amorphous HfO<sub>2</sub> surface at a coverage of 6.7 OH per nm², surface Hf atom (bonded to 7 O, and to F of the adsorbate; 1.6 Å below the adsorbate-free surface's top heavy atom) beside intact adsorbed SiF2, surface coverage 0.84 nm⁻² by r2SCAN+rVV10 (remark: one small patch, and a learned potential made the glass) → d<sub>min</sub>(Hf–O) 2.06 angstrom, d<sub>max</sub>(Hf–O) 2.38 angstrom, substrate–adsorbate bond distance d(Hf–F) 2.45 angstrom